DFT results

hexagonal tantalum disilicide [P6222], diffusion of interstitial Co / optB86b-vdW on r2SCAN geometries (remark: not checked against measurements) / migration barrier E_m (∥ [100]): 2.62 eV / migration energy for three-dimensional diffusion: 2.73 eV / transition-state solution energy of Co, highest saddle, vs. elemental bulk Co: 3.64 eV
Mo adatom on Al/Mo-terminated A15 Mo3Al(211), ideal surface with the energetically preferred termination / RPBE (remark: the same calculation in r2SCAN missed its lab check on pure metals' adatoms; this ideal face wouldn't be stable in equilibrium) / energy barrier to migration parallel to [01-1]: 1.42 eV / activation energy Q for [01-1] diffusion, formation plus migration, at exact stoichiometry and 300 °C: 1.85 eV / migration barrier perpendicular to [01-1]: 1.27 eV / effective diffusion barrier across [01-1], formation energy plus migration barrier, stoichiometric crystal at 300 °C: 1.70 eV / migration barrier across [01-1] relative to the lowest metastable state on the path: 0.70 eV
cubic nickel monoaluminide [Pm-3m], vacancy-mediated migration of Au, on the Ni sublattice, in a pair with one Ni vacancy / optB86b-vdW on r2SCAN geometries (remark: not checked against measurements; an upper bound; activation energies built on it missed their lab check) / migration energy for three-dimensional diffusion: 2.48 eV / energy of the highest solute–vacancy exchange transition state above the lowest-energy solute–vacancy pair: 2.00 eV
cubic titanium nitride [Fm-3m], vacancy-mediated migration of Al, on the Ti sublattice, in a pair with one Ti vacancy / RPBE on r2SCAN geometries (remark: not checked against measurements; activation energies built on it missed their lab check) / migration energy for three-dimensional diffusion: 3.47 eV / energy of the highest solute–vacancy exchange transition state above the lowest-energy solute–vacancy pair: 2.22 eV
4H-silicon carbide [P63mc], diffusion of interstitial Al, path: the lowest for long-range travel within one plane, charge +1 / r2SCAN (remark: not checked against measurements) / migration barrier: 1.28 eV
diffusion of the Al vacancy along the Σ3 (112)[1-10] symmetric tilt grain boundary in L12 Al3Sc / r2SCAN (remark: not checked against measurements) / [1-10] migration barrier: 1.06 eV / [11-1] migration barrier: 0.86 eV / minimum migration barrier over directions, relative to the bulk value: -0.19 eV / migration barrier in the easiest direction minus the bulk's, plus the segregation energy: -0.56 eV
diffusion of the O vacancy in bulk rock-salt MgO, charge state q = +2 / HSE06 (remark: not checked against measurements; no finite-size charge correction) / migration energy: 2.17 eV
the Y adatom on Al/Y-terminated C15 Al2Y(110), ideal cut, lowest-energy termination / PBEsol (remark: the same calculation in r2SCAN missed its lab check on pure metals' adatoms; its lowest form is Y on Al's site plus Al adatom; a lower path may exist; this ideal face wouldn't be stable in equilibrium) / migration barrier perpendicular to [-110]: 2.32 eV / effective diffusion barrier across [-110], formation energy plus migration barrier, stoichiometric crystal at 300 °C: 2.80 eV / migration barrier across [-110] relative to the lowest metastable state on the path: 2.02 eV
orthorhombic Al3Ni [Pnma], Al-site vacancy / PBEsol (remark: the same calculation in r2SCAN missed its lab check on diffusion in compounds) / migration barrier along the a axis: 0.56 eV / E_a for diffusion ∥ a, including the formation energy, stoichiometric material at 300 °C: 2.15 eV / migration barrier along b: 0.52 eV / total diffusion barrier along the b axis including defect formation, at stoichiometry and 300 °C: 2.11 eV / activation energy for migration along [001]: 0.34 eV / c-axis diffusion activation energy Q, E_f + E_m, stoichiometric composition at 300 °C: 1.93 eV
Al monovacancy on the mixed Al–Li termination of L1_2-ordered Al3Li(110), top atoms rearranged into the most stable geometry found in the bulk-terminated surface cell / RPBE (remark: the same calculation in r2SCAN missed its lab check on pure metals' adatoms; this form of the face wouldn't be stable in equilibrium) / energy barrier to migration parallel to [001]: 0.79 eV
surface monovacancy on fcc Rh(311), surface reconstruction not considered / PBEsol (remark: the same calculation in r2SCAN missed its lab check on pure metals' adatoms) / energy barrier to migration parallel to [0-11]: 1.35 eV / activation energy for diffusion parallel to [0-11] (sum of formation and migration energies): 1.87 eV / migration barrier perpendicular to [0-11]: 1.73 eV / sum of the formation and migration energies for diffusion across [0-11]: 2.25 eV
orthorhombic nickel monosilicide [Pnma], Si self-interstitial / r2SCAN (remark: this method missed its lab check on diffusion in compounds; its lowest form is Si on Ni's site plus Ni interstitial) / migration barrier along the a axis: 1.68 eV / E_a for diffusion ∥ a, including the formation energy, stoichiometric material at 300 °C: 4.59 eV / migration energy along a, referenced to the lowest-energy metastable state on the migration path: 0.96 eV / migration barrier along b: 1.14 eV / total diffusion barrier along the b axis including defect formation, at stoichiometry and 300 °C: 4.04 eV / E_m (∥ b) from the lowest metastable minimum on the path: 0.42 eV
molybdenum, diffusion of interstitial H, path: the lowest for long-range travel / r2SCAN / migration barrier: 0.17 eV
extra Si atom adsorbed on the terminating Si/Ti layer of FeB-type TiSi(001), ideal surface with the energetically preferred termination / RPBE (remark: the same calculation in r2SCAN missed its lab check on pure metals' adatoms; this ideal face wouldn't be stable in equilibrium) / energy barrier to migration parallel to [010]: 0.96 eV / migration barrier perpendicular to [010]: 1.50 eV
diffusion of the Al vacancy along the Σ5 (310)[001] symmetric tilt grain boundary in CsCl-type RuAl / RPBE (remark: not checked against measurements) / [001] migration barrier: 0.30 eV / [1-30] migration barrier: 2.33 eV
the Ru vacancy on hcp Ru(10-11), in a larger cell of 144 sites, ideal cut, lowest-energy termination / RPBE (remark: the same calculation in r2SCAN missed its lab check on pure metals' adatoms) / energy barrier to migration parallel to [010]: 1.04 eV / migration barrier perpendicular to [010]: 1.38 eV
α-quartz germania [P3121], diffusion of interstitial Li, path: the lowest for long-range travel along one line, charge +1 / HSE06 (remark: not checked against measurements) / migration barrier: 0.20 eV / ΔV_m (> 0 if the migration barrier rises under compression): 1.0 Å3 / strain derivative of the migration barrier for biaxial strain in the (001) plane (tensile positive): -9 meV/% / lowest (signed) strain coefficient of the migration energy among orientations, under uniaxial tension along [100]: -11 meV/% / largest (most positive) strain coefficient of the migration energy among orientations, under uniaxial tension along [100]: 12 meV/%
diffusion of the Si vacancy along the (131) twin boundary in C54 TiSi2, axes labelled shortest to longest as a, b, c / PBEsol (remark: not checked against measurements) / [10-1] migration barrier: 0.99 eV / migration barrier in the plane, perpendicular to [10-1]: 1.27 eV / minimum migration barrier over directions, relative to the bulk value: 0.51 eV / migration barrier in the easiest direction minus the bulk's, plus the segregation energy: -0.75 eV
tetragonal tungsten disilicide [I4/mmm], vacancy-mediated migration of Co, on the Si sublattice, in a pair with one Si vacancy / r2SCAN (remark: not checked against measurements; activation energies built on it missed their lab check) / migration energy in the (001) plane: 0.38 eV / upper bound on the 3D migration barrier: 2.08 eV / energy of the highest solute–vacancy exchange transition state above the lowest-energy solute–vacancy pair: 0.09 eV
gallium arsenide, diffusion of interstitial Al, path: the lowest for long-range travel, charge +1 / r2SCAN / migration barrier: 1.43 eV
NbB2 [P6/mmm], Cu migration by the vacancy mechanism, on Nb's site, paired with a vacancy of Nb / PBEsol on r2SCAN geometries (remark: not checked against measurements; activation energies built on it missed their lab check) / migration energy in the (001) plane: 5.33 eV / upper bound on the 3D migration barrier: 8.41 eV / energy of the highest solute–vacancy exchange transition state above the lowest-energy solute–vacancy pair: 5.33 eV
Zr [P63/mmc], Zr migration by the vacancy mechanism, self-diffusion / optB86b-vdW on r2SCAN geometries (remark: not checked against measurements) / migration energy in the (001) plane: 0.52 eV / upper bound on the 3D migration barrier: 0.62 eV
diffusion of the Mo self-interstitial along the coincidence interface of tetragonal MoSi2(110) with bcc Ta(110), coincidence lattice with 3:7 surface cells, θ = 24.7°, ε(Ta) = 1.4%, -3.1% / PBEsol (remark: the same calculation in r2SCAN missed its lab check; an idealized interface; metastable, as the host can rebuild around the defect; the defect's lowest form includes an antisite, and might come apart; may depend on the cell's width) / [-111] migration barrier: 1.16 eV / migration barrier in the plane, perpendicular to [-111]: 1.16 eV / minimum migration barrier over directions, relative to the bulk value: -0.07 eV / migration barrier in the easiest direction minus the bulk's, plus the segregation energy: -3.80 eV
diffusion of the As interstitial or interstitialcy along the Σ13 (510)[001] symmetric tilt grain boundary in diamond-cubic Si, charge 0 / r2SCAN (remark: not checked against measurements) / [001] migration barrier: 1.28 eV / [1-50] migration barrier: 1.47 eV / minimum migration barrier over directions, relative to the bulk value: 1.12 eV / migration barrier in the easiest direction minus the bulk's, plus the segregation energy: -1.12 eV